* rhombohedral HgCrBr3 (R-3, no. 148): r²SCAN+U+rVV10 volume 30.8 Å³/atom
* Pt2NiSn (P4/mmm): r2SCAN elastic constant (C11) 297 GPa, elastic constant (C12) 160 GPa, elastic constant (C13) 159 GPa, elastic constant (C33) 305 GPa, elastic constant (C44) 75.4 GPa, elastic constant (C66) 111 GPa
* tetragonal Y2Hf2O5Se2 (I4/mmm, no. 139): r2SCAN volume 17.2 Å³/atom
* monoclinic Y8NiPd2 (C2/m, no. 12): r2SCAN elastic constant (C46) 3.1 GPa